the study of a defect (r²SCAN, against HSE06's band edges) predicts that a vanadium-for-Ge substitution in Ag2GeS3 (space group Cmc2_1) has a defect's formation energy in mid-gap, under the growth that favours it of 0.31 eV and a defect's formation energy in mid-gap on its cheapest site, under the growth that favours it of 0.31 eV. the study of a defect (r²SCAN, against HSE06's band edges) predicts that the Cl interstitial (Cl_i) in Ga2Zn2O5 (space group R3m) has a defect's formation energy in mid-gap, under the growth that favours it of 3.95 eV and a mid-gap cost of interstitial Cl from its element of 2.75 eV. the study of a defect (r²SCAN, against HSE06's band edges, with one trapped carrier's self-interaction removed) gives a Cu-for-Al substitution (Cu_Al) in AlZnPSe (space group R3m) a defect's formation energy in mid-gap, under the growth that favours it of 1.36 eV. the study of a defect (r²SCAN, against HSE06's band edges) gives the S interstitial (S_i) in HfZnN2 (space group P3m1) a defect's formation energy in mid-gap, under the growth that favours it of 5.11 eV and an interstitial's formation energy in mid-gap, from its element of 3.15 eV. the study of a defect (r²SCAN, against HSE06's band edges) gives the Cu interstitial (Cu_i) in ordered Sc0.25Ga0.75N (space group Cm) a defect's formation energy in mid-gap, under the growth that favours it of 2.87 eV and an interstitial's formation energy in mid-gap, from its element of 2.82 eV. the study of a defect (r²SCAN, against HSE06's band edges) gives an I antisite on the O site (I_O) in NdIO5 (space group C2/c) a defect's formation energy in mid-gap, under the growth that favours it of 5.12 eV. the study of a defect (r²SCAN+rVV10, against HSE06's band edges, with one trapped carrier's self-interaction removed) predicts that the Na interstitial (Na_i) in SiSeS (space group P2_1/c) has a defect's formation energy in mid-gap, under the growth that favours it of 0.64 eV and an interstitial's formation energy in mid-gap, from its element of -1.32 eV. the study of a defect (r²SCAN, against HSE06's band edges) gives the P interstitial (P_i) in Al2YN3 (space group Cmc2_1) a defect's formation energy in mid-gap, under the growth that favours it of 4.47 eV and an interstitial's formation energy in mid-gap, from its element of 3.58 eV. the study of a defect (r²SCAN, against HSE06's band edges, with one trapped carrier's self-interaction removed) predicts that the Li interstitial (Li_i) in ordered Hf0.5Ti0.5O2 (space group P2_12_12) has a defect's formation energy in mid-gap, under the growth that favours it of -1.17 eV and an interstitial's formation energy in mid-gap, from its element of -2.92 eV. the study of a defect (r²SCAN, against HSE06's band edges) predicts that an As-for-Si substitution (As_Si) in MgCu2SiSe3S (space group Cm) has a defect's formation energy in mid-gap, under the growth that favours it of 1.60 eV. the study of a defect (r²SCAN, against HSE06's band edges) predicts that the Ag interstitial (Ag_i) in Zr3Ca5F22 (space group P2_12_12) has a defect's formation energy in mid-gap, under the growth that favours it of 2.47 eV and a mid-gap cost of interstitial Ag from its element of 2.47 eV. the study of a defect (r²SCAN, against HSE06's band edges) predicts that the Ni interstitial (Ni_i) in Ta3Bi7O18 (space group P1) has a defect's formation energy in mid-gap, under the growth that favours it of 0.83 eV and an interstitial's formation energy in mid-gap, from its element of 0.65 eV. the study of a defect (r²SCAN, against HSE06's band edges) gives a Cd-for-Al substitution (Cd_Al) in ordered Ga0.25Al0.75P (space group P-43m) a defect's formation energy in mid-gap, under the growth that favours it of 0.63 eV. the study of a defect (r²SCAN, against HSE06's band edges) gives Mg on Bi's site in Bi2TeO6 (space group Cmce) a defect's formation energy in mid-gap, under the growth that favours it of 1.81 eV. the study of a defect (r²SCAN, against HSE06's band edges) gives interstitial H in wurtzite ZnO (space group P63mc) a defect's formation energy in mid-gap, under the growth that favours it of 0.64 eV. the study of a defect (r²SCAN+rVV10, against HSE06's band edges) gives the S interstitial (S_i) in stannite-type ZnCu2SiTe4 a defect's formation energy in mid-gap, under the growth that favours it of 2.15 eV and an interstitial's formation energy in mid-gap, from its element of 1.03 eV. the study of a defect (r²SCAN+rVV10, against HSE06's band edges) gives interstitial Zn in Sr4Bi2O (space group I4mm) a defect's formation energy in mid-gap, under the growth that favours it of 1.42 eV and an interstitial's formation energy in mid-gap, from its element of 1.33 eV. the study of a defect (r²SCAN, against HSE06's band edges) gives interstitial Li in Sr2Si5N8 (space group Pmn21) a defect's formation energy in mid-gap, under the growth that favours it of 1.21 eV and an interstitial's formation energy in mid-gap, from its element of 0.53 eV. the study of a defect (r²SCAN, against HSE06's band edges) gives Cr on In's site in InAl3P4 (space group P-43m) a defect's formation energy in mid-gap, under the growth that favours it of 1.60 eV. the study of a defect (r²SCAN+rVV10, against HSE06's band edges) predicts that interstitial Cl in Hg2CdTe3 (space group Cc) has a defect's formation energy in mid-gap, under the growth that favours it of 1.52 eV and an interstitial's formation energy in mid-gap, from its element of -0.11 eV. the study of a defect (r²SCAN, against HSE06's band edges, with one trapped carrier's self-interaction removed) predicts that a Mg-for-Y substitution (Mg_Y) in Y2Ba2O5 (space group C2/m) has a defect's formation energy in mid-gap, under the growth that favours it of 0.67 eV. the study of a defect (r²SCAN, against HSE06's band edges) predicts that a Cr-for-Ga substitution (Cr_Ga) in gallium monoarsenide has a defect's formation energy in mid-gap, under the growth that favours it of 1.31 eV. the study of a defect (r²SCAN+rVV10, against HSE06's band edges) predicts that the Co interstitial (Co_i) in ordered InSb0.5As0.5 (space group P-4m2) has a defect's formation energy in mid-gap, under the growth that favours it of 1.64 eV and an interstitial's formation energy in mid-gap, from its element of 1.64 eV. the study of a defect (r²SCAN+rVV10, against HSE06's band edges) gives a Sn-for-S substitution (Sn_S) in Ag2S3 (space group Fdd2) a defect's formation energy in mid-gap, under the growth that favours it of 0.99 eV. the study of a defect (r²SCAN, against HSE06's band edges) predicts that the Br interstitial (Br_i) in tetraboron carbide (space group Cm) has a defect's formation energy in mid-gap, under the growth that favours it of 11.77 eV and an interstitial's formation energy in mid-gap, from its element of 10.69 eV. the study of a defect (r²SCAN, against HSE06's band edges) predicts that the Ni interstitial (Ni_i) in Ga4HgSb4Te (space group R3m) has a defect's formation energy in mid-gap, under the growth that favours it of 1.92 eV and an interstitial's formation energy in mid-gap, from its element of 1.34 eV. the study of a defect (r²SCAN, against HSE06's band edges) gives interstitial Li in MgB7 (space group Imma) a defect's formation energy in mid-gap, under the growth that favours it of 0.67 eV and an interstitial's formation energy in mid-gap, from its element of -0.03 eV. the study of a defect (r²SCAN, against HSE06's band edges) predicts that the H interstitial (H_i) in silver(I) sulfide (space group Cmcm) has a defect's formation energy in mid-gap, under the growth that favours it of 1.47 eV. the study of a defect (r²SCAN+rVV10, against HSE06's band edges) gives P on S's site in AgHg2InS4 (space group Cm) a defect's formation energy in mid-gap, under the growth that favours it of 1.85 eV. the study of a defect (r²SCAN, against HSE06's band edges, with one trapped carrier's self-interaction removed) predicts that the Zn interstitial (Zn_i) in lanthanum dimolybdate (space group P1) has a defect's formation energy in mid-gap, under the growth that favours it of -0.31 eV and an interstitial's formation energy in mid-gap, from its element of -1.04 eV. the study of a defect (r²SCAN, against HSE06's band edges) gives Cu on Ga's site in GaAl3N4 (space group Pm) a defect's formation energy in mid-gap, under the growth that favours it of 3.62 eV. the study of a defect (r²SCAN, against HSE06's band edges) gives Sn on In's site in YInO3 (space group P63cm) a defect's formation energy in mid-gap, under the growth that favours it of -0.79 eV.